the reaction Al(CH3)Cl2* → AlCl2* + CH3* on Co(0001)
functional: optB88-vdW//rev-vdW-DF2
remark: the same calculation in rev-vdW-DF2 missed its lab check; no saddle, as the path falls straight to the products; a reactant or product has no intact minimum
maximum energy along the proposed reaction path, relative to the gas-phase reactant: -1.31 eV

the reaction Al(CH3)2(Cp)* → Al(CH3)(Cp)* + CH3* on Al-terminated Al3Ti(110)
functional: r²SCAN+rVV10//rev-vdW-DF2
remark: the same calculation in rev-vdW-DF2 missed its lab check; no saddle was found on the path; a reactant or product has no intact minimum
maximum energy along the proposed reaction path, relative to the gas-phase reactant: -1.33 eV

surface reaction O3(ad) → O2(ad) + O(ad) on ethylbenzene-modified Ru(0001) (1.3 molecules nm⁻²), 1.59 nm² cell, PhEt: ethylbenzene
functional: rev-vdW-DF2
remark: this method missed its lab check on clean surfaces' barriers; no saddle, as the path falls straight to the products; a reactant or product has no intact minimum
maximum energy along the proposed reaction path, relative to the gas-phase reactant: -3.52 eV

surface reaction SiH2I2(ad) → SiH2I(ad) + I(ad) on the Si termination of C54-TiSi2(111) in the presence of 17.6 preadsorbed Ti atoms per nm², slab area 1.36 × 10⁻¹⁴ cm² per cell
functional: optB88-vdW//rev-vdW-DF2
remark: the same calculation in rev-vdW-DF2 missed its lab check on clean surfaces' barriers; no saddle, as the path falls straight to the products; a reactant or product has no intact minimum; further bonds break past the saddle
maximum energy along the proposed reaction path, relative to the gas-phase reactant: -5.23 eV

loss of one I atom from adsorbed SiI3CH3 to the Mo(110) surface, leaving SiI2CH3* and I*
functional: optB88-vdW//rev-vdW-DF2
remark: the same calculation in rev-vdW-DF2 missed its lab check; it probably has a faster way to split; no saddle, as the path falls straight to the products; a reactant or product has no intact minimum; further bonds break past the saddle
maximum energy along the proposed reaction path, relative to the gas-phase reactant: -1.26 eV

the reaction SiH2(CH3)2* → SiH2CH3* + CH3* on Ir(111)
functional: rev-vdW-DF2
remark: this method missed its lab check; it probably has a faster way to split; no saddle was found on the path; a reactant or product has no intact minimum; further bonds break past the saddle
maximum energy along the proposed reaction path, relative to the gas-phase reactant: -0.31 eV

the reaction Zn(C2H5)Cl* → Zn(C2H5)* + Cl* on W(110)
functional: optB88-vdW//rev-vdW-DF2
remark: the same calculation in rev-vdW-DF2 missed its lab check; no saddle, as the path falls straight to the products; a reactant or product has no intact minimum
maximum energy along the proposed reaction path, relative to the gas-phase reactant: -1.53 eV

the reaction HCl* → Cl* + H* on Rh(111)
functional: RPBE//rev-vdW-DF2
remark: no saddle was found on the path
maximum energy along the proposed reaction path, relative to the gas-phase reactant: 0.16 eV